Simulation summary

| Crystal | System | Theory | Remark | Result |
|---|---|---|---|---|
| low-density non-crystalline InGaZnO4 (mass density 5.24 g/cm³) | In atom (bonded to 5 O and 1 H; to 5 O without the defect; 2.26 Å from the defect) at an O vacancy holding two H (charge 0; as two H on metals; the missing O was bonded to 1 In, 1 Ga and 1 Zn; nearest metals Ga at 1.7 Å, Zn at 1.8 Å, In at 2.7 Å, Zn at 2.8 Å and In at 3.5 Å) | HSE06 on r2SCAN geometries | such values missed their lab check, which had only other elements; a learned potential made the glass | ¹¹⁵In nuclear quadrupole coupling constant (C_Q) 234 MHz |
| amorphous SiO2 slab bearing 4.1 OH per square nanometer of surface | band of the Si-O stretch of O bonded to Hf and Si (mixed with the symmetric Hf-O stretch of O bonded to Hf and Si; motion of the slab's own bonds; the highest in wavenumber of 3 such; one mode per cell) at the reacting site after the step O-H* + (O)2HfCl2* → (O)3HfCl* + HCl (earlier: HfCl4 binds at O-H and loses Cl as HCl, then the grafted group loses Cl as HCl to another O-H), 1.5 nm² surface cell | DFT-PBEsol | one small patch, and a learned potential made the glass; the product may have lower forms | average length of the stretching bonds 1.619 Å |
| bare Mo(110) | reaction Mo(NMe2)4 → C8H23MoN4* + H* (by C-H scission; Mo(NMe2)4 = tetrakis(dimethylamido)molybdenum) at a full inhibitor layer of butanethiol (bound by BuSH → C4H9S* + ½ H2; 5.9 per nm²), less one molecule per cell,, 1.54 nm² cell, gas at 10 Pa | transition-state theory on optB88-vdW//r2SCAN+rVV10 | not checked against measurements; a higher saddle may lie on the way; a product has no bond to the surface, and might desorb; an unconfirmed saddle; with estimated vibrations | log10(k_−1/s⁻¹) for the reverse step at 250 °C -10.3 |
| clean monoclinic HfO2(-111) slab | surface Hf atom (bonded to 6 O, and to O of the adsorbate; 1.4 Å below the adsorbate-free surface's top heavy atom; one of 2 alike) beside reacted acetic acid (split into C2H3O2 (on Hf) and H (on O)), adsorbed at a surface density of 0.76 × 10¹⁴ per cm² | HSE06 ΔSCF on r2SCAN+rVV10 geometries | its lab check passed, but had no case like this; other products may be lower; less sure for a transition metal in a compound | Hf 4f7/2 binding energy shift relative to the substrate peak 0.01 eV |
| CCHCHCCCH2CH2CO adsorbed on Ru(0001) | - | rev-vdW-DF2 | - | Bader charge on the adsorbate (net) -1.52 e; Δφ on adsorption at 1.02 nm² per adsorbate -0.97 eV; harmonic ν_max of the adsorbate 3060 1/cm |
| interstitial Al in a-SiCN:H with 39 at.% H | defect charge +1, energetically preferred site of each cell, arithmetic mean over cells | DFT (r2SCAN) | the glass is a bond-switching model | Bader charge of Al 2.44 e; total spin moment of the cell 0 Bohr magnetons |
| diamond cubic Si | complex of nitrogen at an interstitial site and substitutional tin, charge 0, Cs symmetry, local vibrational mode: the 2nd highest of 3 | PBEsol at r2SCAN's lattice | - | vibrational wavenumber in the harmonic approximation using a cell with 64 sites and a single k point 761 1/cm |